formula	space group	case	functional	result
triclinic Cs₈Rb₂Hf₅O₂F₃₀	P-1	-	r2SCAN+rVV10	mean atomic volume 18.0 Å³/atom
trigonal Mg₂Hf₂Te₄IBr₃	P-3m1	-	r2SCAN+rVV10	net spin moment 0.00 Bohr magnetons per atom
tetragonal ordered In₀.₇₅Al₀.₂₅N	I-42m	-	r2SCAN+rVV10	calculated density 6.34 g/cm3; energy above the convex hull of competing phases 33 meV atom⁻¹; atomization energy per atom 4.36 eV/atom
CaV4O11	C2/m	-	r2SCAN	ΔE_f -2.65 eV/atom
monoclinic Au₂SbAsTe₂	Cc	temperature: 300	r2SCAN+rVV10	κ_L,c(300 K) from DFT (r2SCAN) + phonon BTE 3.20 W/(m·K)
monoclinic Lu₂Bi₂Ti₃O₁₂	P2₁/c	temperature: 300	Boltzmann equation in r2SCAN+U	mean relative phonon linewidth at 300 K (r2SCAN+U) 3.6 %; relative contribution of phonon coherences to the lattice thermal conductivity at 300 K (BTE, r2SCAN+U) 30.33 %
monoclinic Na₄CrSbO₆	C2	-	HSE06, on the structure from r2SCAN+U	clamped-ion dielectric permittivity ε(∞) 3.26
Mn6Sb2S9	P-31m	-	derived from Berry phases for the Born charges (r2SCAN+rVV10)	mean Born dynamical charge on Sb 5.45 e
triclinic CdMo₃Se₄	P-1	-	r2SCAN	calculated density 7.08 g/cm3; energy above the convex hull of competing phases 57 meV atom⁻¹; atomization energy per atom 4.06 eV/atom
monoclinic TaBi₇H₂	C2/m	-	r2SCAN	K_0 30 GPa
tetragonal CuB₃P₂S₂	P-4m2	-	HSE06	clamped-ion dielectric permittivity ε(∞) 7.58; lowest optical phonon frequency at Γ 106 cm^-1; highest optical phonon frequency for q → 0 including the nonanalytic term 824 cm^-1
orthorhombic Ag₂HgSiO₄	Fmm2	(0 1 0)-oriented surface	r2SCAN	surface formation energy 0.44 J m-2